formula & case & theory & remark & result \\
\hline
polar orthorhombic (Pca21) ZrO2 with Y on 6.25% of the cation sites and H on 3.12% of the anion sites & stress-free, one quasi-random Zr30Y2O62H2 cell & r2SCAN+rVV10 & - & mean static dielectric constant at fixed strain 24.7; static dielectric constant for E ∥ a (long axis), clamped cell 20.8; static relative permittivity ε$_r$ along the b axis at constant strain 25.9; static relative permittivity ε$_r$ along the polar c-axis at constant strain 27.3 \\
polar o-HfO$_2$ co-doped on the cation sublattice with Mg (6.25%) and W (6.25%) & σ = 0, single SQS configuration, Hf$_{28}$Mg$_2$W$_2$O$_{64}$ & LDA & - & mean static dielectric constant at fixed strain 22.0; static dielectric constant for E ∥ a (long axis), clamped cell 19.7; static relative permittivity ε$_r$ along the b axis at constant strain 24.1; static relative permittivity ε$_r$ along the polar c-axis at constant strain 22.2 \\
polar orthorhombic (Pca21) Hf$_{0.75}$Zr$_{0.25}$O$_2$ with Mg on 3.12% of the cation sites and compensating vacancies on 1.56% of the O sites & σ = 0, single SQS configuration, Hf$_{23}$Zr$_8$MgO$_{63}$ & r2SCAN & - & mean static dielectric constant at fixed strain 22.4; static dielectric constant for E ∥ a (long axis), clamped cell 19.6; static relative permittivity ε$_r$ along the b axis at constant strain 23.9; static relative permittivity ε$_r$ along the polar c-axis at constant strain 23.7 \\
perovskite BaZrO3 with 2 Y for Ba and 1 Ba vacancy in 8 formula units & lowest arrangement found, stress-free, space group Pmm2, pseudocubic axes a ≤ b ≤ c, single domain at 0 K and fixed strain & PBEsol & the same calculation in r2SCAN+rVV10 missed its lab check; the cell is polar, so this may be a frozen ferroelectric's response & directionally averaged static relative permittivity ε$_r$ 32.4; static dielectric constant along a 30.8; total (electronic + ionic) dielectric constant along b 31.5; static relative permittivity along the c axis 34.8 \\
perovskite-type SrZrO$_3$/BaZrO$_3$ superlattice with (001) interfaces & (1/1) cation-plane superlattice, fully relaxed to zero stress, SG P21/m, pseudocubic setting a ≤ b, single-domain, 0 K, constant strain & r2SCAN+rVV10 with PBEsol's Born charges and ε∞ & not checked against measurements; its symmetry isn't settled & directionally averaged static relative permittivity ε$_r$ 40.1; zero-frequency relative permittivity along the layer normal 41.8; static dielectric constant along a 39.2; total (electronic + ionic) dielectric constant along b 39.4; static relative permittivity along the c axis 41.7 \\
(110)-oriented rock-salt MgO/ZnO superlattice & 2 and 2 cation planes in turn, stress-free, space group Pmmn, pseudocubic axes a ≤ b, single domain at 0 K and fixed strain & r2SCAN+rVV10 with PBEsol's Born charges and ε∞ & not checked against measurements; r2SCAN+rVV10 misses the rise in permittivity seen in real (Be,Mg)O films & directionally averaged static relative permittivity ε$_r$ 14.7; zero-frequency relative permittivity along the layer normal 13.7; static dielectric constant along a 14.9; total (electronic + ionic) dielectric constant along b 15.0; static relative permittivity along the c axis 14.3 \\
Hf-site-substituted SrHfO$_3$ in the perovskite structure (2 Sn per 8 f.u.) & one SQS supercell relaxed to zero stress, P21/m symmetry, a$_{pc}$ ≤ b$_{pc}$ ≤ c$_{pc}$, monodomain, fixed-strain response at T = 0 K & r2SCAN+rVV10 with PBEsol's Born charges and ε∞ & this method missed its lab check & directionally averaged static relative permittivity ε$_r$ 23.6; static dielectric constant along a 24.7; total (electronic + ionic) dielectric constant along b 23.1; static relative permittivity along the c axis 23.1 \\
C-doped monoclinic ZrO$_2$ (P21/c) with C on 3.12% of anion sites and charge-compensating vacancies on 3.12% of O sites & Zr$_{32}$C$_2$O$_{60}$ cell at its equilibrium lattice parameters & PBEsol & - & mean static dielectric constant at fixed strain 20.6; smallest principal component of the clamped static dielectric tensor 18.3; intermediate principal static dielectric constant at constant strain 21.6; largest principal low-frequency dielectric constant, clamped (fixed strain) 21.9 \\
polar o-HfO$_2$ co-doped on the cation sublattice with La (6.25%) and W (3.12%) & σ = 0, single SQS configuration, Hf$_{29}$La$_2$WO$_{64}$ & LDA & - & mean static dielectric constant at fixed strain 23.1; static dielectric constant for E ∥ a (long axis), clamped cell 20.5; static relative permittivity ε$_r$ along the b axis at constant strain 25.8; static relative permittivity ε$_r$ along the polar c-axis at constant strain 22.9 \\
monoclinic P21/c phase of ZrO$_2$ with 3.12 cat.% Mg, a compensating O-vacancy site fraction of 1.56% and an uncompensated one of 1.56% & σ = 0, single SQS configuration, Zr$_{31}$MgO$_{62}$ & PBEsol & not checked against measurements & mean static dielectric constant at fixed strain 20.2; mean optical dielectric constant 5.41; smallest principal component of the clamped static dielectric tensor 16.9; intermediate principal static dielectric constant at constant strain 21.1; largest principal low-frequency dielectric constant, clamped (fixed strain) 22.5 \\
ZrO$_2$ in the tetragonal P42/nmc structure with Sc replacing 12.5% of the cations, charge-balanced by vacancies on 3.12% of the O sites & polar-phase (001) in-plane lattice, ε$_∥$ = -2%, this phase in its lowest-energy epitaxial orientation, single quasirandom Zr$_{28}$Sc$_4$O$_{62}$ supercell & r2SCAN & the same calculation in r2SCAN+rVV10 missed its lab check & mean static dielectric constant at fixed strain 38.2; static ε$_{33}$^S/ε$_0$ (axis 3 along both the film normal and the fourfold axis) 20.6; smallest principal component of the clamped static dielectric tensor 20.6; intermediate principal static dielectric constant at constant strain 40.0; largest principal low-frequency dielectric constant, clamped (fixed strain) 54.1 \\
polar orthorhombic (Pca21) HfO2 with Al on 3.12% of the cation sites and H on 1.56% of the anion sites & stress-free, one quasi-random Hf31AlO63H cell & LDA & - & mean static dielectric constant at fixed strain 21.1; static dielectric constant for E ∥ a (long axis), clamped cell 18.7; static relative permittivity ε$_r$ along the b axis at constant strain 23.3; static relative permittivity ε$_r$ along the polar c-axis at constant strain 21.2 \\
SrZrO$_3$ perovskite (2 Nb_Zr + 1 Sr vacancy per 8 f.u.) & most stable configuration found, fully relaxed, P1 symmetry, pseudocubic a ≤ b ≤ c, clamped single-domain values at 0 K & PBEsol & the same calculation in r2SCAN+rVV10 missed its lab check; the cell is polar, so this may be a frozen ferroelectric's response & directionally averaged static relative permittivity ε$_r$ 58.5; static dielectric constant along a 60.7; total (electronic + ionic) dielectric constant along b 61.5; static relative permittivity along the c axis 53.3 \\
monoclinic (P21/c) Hf0.25Zr0.75O2 with Sr on 6.25% of the cation sites and compensating vacancies on 3.12% of the O sites & stress-free, one quasi-random Zr23Hf7Sr2O62 cell & HSE06 & - & mean static dielectric constant at fixed strain 19.1; smallest principal component of the clamped static dielectric tensor 16.3; intermediate principal static dielectric constant at constant strain 20.2; largest principal low-frequency dielectric constant, clamped (fixed strain) 20.8 \\
polar orthorhombic (Pca21) Hf0.5Zr0.5O2 with Gd on 12.5% of the cation sites, Si on 6.25% of the cation sites and compensating vacancies on 3.12% of the O sites & stress-free, one quasi-random Hf13Zr13Gd4Si2O62 cell & LDA & a more distorted form of the stress-free polar phase is lower & mean static dielectric constant at fixed strain 27.0; static dielectric constant for E ∥ a (long axis), clamped cell 20.7; static relative permittivity ε$_r$ along the b axis at constant strain 25.8; static relative permittivity ε$_r$ along the polar c-axis at constant strain 34.6 \\
anatase TiO$_2$ co-doped with 1 Bi substituting for Ti and 1 interstitial H per 16 formula units & lowest-energy arrangement found, σ = 0, space group Pm, anatase reference axes with a ≤ b, monodomain at 0 K, constant strain & r2SCAN+rVV10 with PBEsol's Born charges and ε∞ & this method missed its lab check & directionally averaged static relative permittivity ε$_r$ 43.3; static dielectric constant along a 47.7; total (electronic + ionic) dielectric constant along b 55.3; static relative permittivity along the c axis 26.9 \\